DFT results

With BEEF-vdW, with its ensemble's spread, we obtain for HgSO₄ [Pmn2₁, #31] a formation energy per atom of -0.94 eV atom⁻¹. When HgSO4 (Pmn21) is measured, the formation enthalpy is -704.17 kJ/mol (298 K).
Calculations on aragonite CaCO₃ with r2SCAN+D3 (remark: of the electrons alone, at long wavelengths) yield a RI of 1.67 and a birefringence Δn of 0.160. When it is measured, the refractive index is 1.63 (aragonite, at 589 nm, single value) and the size of the birefringence is 0.156 (aragonite, at 589 nm).